BaAgAuZn₂ (Imm2)
functional: DFT-r2SCAN
zinc 3d occupation number per atom: 10
occupied Zn 3d band center relative to the Fermi level: -7.43 eV

BaSr₆ (P1̄)
functional: DFT-r2SCAN
volumetric mass density: 2.71 g cm⁻³

CrPt₆Sn (P4/mmm)
functional: DFT-r2SCAN
chromium 3d occupation number per atom: 4.9
occupied Cr 3d band center relative to the Fermi level: -2.00 eV
platinum 5d occupation number per atom: 9.0
occupied Pt 5d band center relative to the Fermi level: -3.50 eV
tin 5s occupation number per atom: 1.4
occupied Sn 5s band center relative to the Fermi level: -8.34 eV

C₂₂H₂₆Cd₂N₈O₁₈ (P1̄)
functional: r2SCAN+rVV10
distance between the nearest oxygen and hydrogen atoms: 0.97 Å
distance between the nearest carbon and hydrogen atoms: 1.08 Å
distance between the nearest oxygen and nitrogen atoms: 1.22 Å
distance between the nearest carbon and oxygen atoms: 1.25 Å
distance between the nearest carbon and nitrogen atoms: 1.31 Å
shortest C–C distance: 1.39 Å

FeNi₂ (Immm)
functional: DFT-r2SCAN
orbital-resolved DOS at EF for Fe 3d (eV⁻¹ per Fe atom): 0.46
orbital-resolved DOS at EF for Ni 3d (eV⁻¹ per Ni atom): 0.57

MoIr2Al8 (Immm)
functional: DFT-r2SCAN
ε″ (interband, 0.5 eV): 11
ε″ (interband, 0.75 eV): 15
ε″ (interband, 1 eV): 17
ε″ (interband, 1.25 eV): 15
ε″ (interband, 1.5 eV): 13
ε″ (interband, 2 eV): 13

NiPtCuAl (F-43m)
functional: DFT-r2SCAN
orbital-resolved DOS at EF for Ni 3d (eV⁻¹ per Ni atom): 0.83
orbital-resolved DOS at EF for Pt 5d (eV⁻¹ per Pt atom): 0.33
orbital-resolved DOS at EF for Cu 3d (eV⁻¹ per Cu atom): 0.11
orbital-resolved DOS at EF for Al 3p (eV⁻¹ per Al atom): 0.35

NaSi3As3 (Pbam)
functional: DFT-r2SCAN
E_above_hull: 0.0 meV atom⁻¹
cohesive energy (E_coh): 3.66 eV per atom
volumetric mass density: 3.33 g cm⁻³

C₂₂H₂₃ClN₂O₃ (P1)
functional: r2SCAN+rVV10
electron effective mass along the a axis: 3.1 m0

Sr2InSbO6 (P21/c)
functional: r2SCAN shifted to the HSE06 gap
RI (long-wavelength limit): 1.92
ε∞: 3.69
refractive index at 589 nm: 1.96
zero-frequency electronic birefringence Δn(0): 0.010
Δn at 589 nm: 0.011
reciprocal dispersive power: 32

Ca5LaAg6 (Cmmm)
functional: DFT-r2SCAN
ε″ (interband, 0.5 eV): 81
ε″ (interband, 0.75 eV): 25
ε″ (interband, 1 eV): 11
ε″ (interband, 1.25 eV): 6.0
ε″ (interband, 1.5 eV): 4.8
ε″ (interband, 2 eV): 11

Cs3SbCl2F6 (C2/m)
functional: DFT-HSE06
theoretical direct band gap: 4.34 eV
theoretical Eg^SOC: 4.31 eV
theoretical direct gap Eg,dir with spin-orbit coupling included: 4.31 eV

Nb2Fe3Ir (P63/mmc)
functional: DFT-r2SCAN
ε″ (interband, 0.5 eV): 143
ε″ (interband, 0.75 eV): 94
ε″ (interband, 1 eV): 59
ε″ (interband, 1.25 eV): 46
ε″ (interband, 1.5 eV): 35
ε″ (interband, 2 eV): 28

LuSc₃(BO₃)₄ (P1̄)
functional: DFT-r2SCAN
average atomic basin volume of lutetium from Bader analysis: 11.6 Å³
average atomic basin volume of scandium from Bader analysis: 8.5 Å³
average atomic basin volume of boron from Bader analysis: 1.5 Å³
average atomic basin volume of oxygen from Bader analysis: 13.6 Å³

La₂RuIn₃ (P6₃/mmc)
functional: DFT-r2SCAN
theoretical E_gap: 0.00 eV

TlPmMo₂O₈ (P4/nnc)
functional: DFT-r2SCAN
conduction-band effective mass: 1.60 m0

ScPtAu2 (I-4m2)
functional: DFT-r2SCAN
zz component of the Sc electric-field-gradient tensor in its principal axis system: -1.10 ×10²¹ V/m²
Sc quadrupolar asymmetry parameter ηQ: 0.00
Sc quadrupolar coupling magnitude: 5.85 MHz
position of the highest-frequency peak in the scandium NQR spectrum: 1.25 MHz

Y₃Zr₂Sb₃ (P6₃/mcm)
functional: r2SCAN+rVV10
net spin moment: 0.00 μB/atom

Rb₃ScBi₂ (Ibam)
functional: r2SCAN+rVV10
rubidium 4p occupation number per atom: 6.0
Rb 4p-band center vs. VBM (occupied states): -12.33 eV
scandium 3d occupation number per atom: 1.6
Sc 3d-band center vs. VBM (occupied states): -1.05 eV
bismuth 6s occupation number per atom: 1.8
Bi 6s-band center vs. VBM (occupied states): -9.71 eV

Y₆Mg₅Zn (Cmmm)
functional: DFT-r2SCAN
ρλ product along the least favorable axis: 18.9 ×10⁻¹⁶ Ω m²

CaLaZnGe (F4̄3m)
functional: DFT-r2SCAN
real part of the dielectric function at 633 nm: 6.4
optical dielectric constant (imaginary part, 633 nm): 14

CrNi₅Pd₂ (I4/mmm)
functional: DFT-r2SCAN
ΔHf: 0.05 eV per atom

K₂TlAgCl₆ (P2₁/c)
functional: r2SCAN+rVV10
theoretical direct band gap: 0.82 eV
theoretical Eg^SOC: 0.82 eV

LaIr₂SnAs (P4/nmm)
functional: DFT-r2SCAN
spectral position of the reflectivity minimum: 560 nm
reflectance at the local minimum of the reflection spectrum: 40 %